At the HSE06 on r2SCAN geometries level, a Zn atom (bonded to 4 O at 1.96 to 2.02 Å) in a-InZnO (In:Zn = 1:2) (undefected host, quenched structure no. 6) (remark: such values missed their lab check; a learned potential made the glass) shows a ⁶⁷Zn quadrupole coupling constant (C_Q) of 27.8 MHz. At the LAK on r2SCAN geometries level, a Zn atom (bonded to 4 O; 3.68 Å from the defect) at an O vacancy (charge 0; the missing O was bonded to 3 Ga; nearest metals Ga at 1.6 Å, Ga at 1.7 Å, Ga at 2.4 Å, Zn at 3.0 Å and Zn at 3.4 Å) in a-GaZnO (Ga:Zn = 1:1) (remark: such values missed their lab check; a learned potential made the glass; the sign means little, as η is near 1) shows a ⁶⁷Zn quadrupole coupling constant (C_Q) of 29.1 MHz. At the HSE06 on r2SCAN geometries level, a Zn atom (bonded to 4 O; to 5 O without the defect; 2.71 Å from the defect) at an O vacancy holding one H (charge -1; as H on metal; the missing O was bonded to 4 Zn; nearest metals Zn at 1.7 Å, Zn at 2.0 Å, Zn at 2.3 Å, Zn at 2.7 Å and Zn at 3.3 Å) in amorphous Ga-Zn oxide (Ga:Zn = 1:2) (remark: such values missed their lab check; a learned potential made the glass; it may ionize in a larger cell; metals trap two of the electrons, and in HSE06 such forms are almost never as stable as charge +1; includes a lasting rearrangement of the glass) shows a ⁶⁷Zn quadrupole coupling constant (C_Q) of 27.2 MHz. At the LAK on r2SCAN geometries level, a Zn atom (bonded to 4 O and 1 H; to 5 O without the defect; 1.70 Å from the defect) at an O vacancy holding one H (charge -1; as H on metal; the missing O was bonded to 4 Zn; nearest metals Zn at 1.7 Å, Zn at 1.8 Å, Zn at 1.9 Å, Zn at 2.1 Å and Zn at 3.2 Å) in a-InZnO (In:Zn = 1:5) (remark: such values missed their lab check; a learned potential made the glass; it may ionize in a larger cell; metals trap two of the electrons, and in HSE06 such forms are almost never as stable as charge +1) shows a ⁶⁷Zn quadrupole coupling constant (C_Q) of 9.2 MHz. According to HSE06 on r2SCAN geometries, a Zn atom (bonded to 4 O; 2.93 Å from the defect) at interstitial H (charge -1; as a hydroxyl; nearest metals Zn at 2.5 Å, Zn at 2.5 Å, Zn at 2.8 Å, Zn at 2.9 Å and Ga at 3.0 Å) in a-GaZnO (Ga:Zn = 1:5) (remark: such values missed their lab check; a learned potential made the glass; metals trap two of the electrons, and in HSE06 such forms are almost never as stable as charge +1; includes a lasting rearrangement of the glass) has a ⁶⁷Zn quadrupole coupling constant (C_Q) of 12.6 MHz.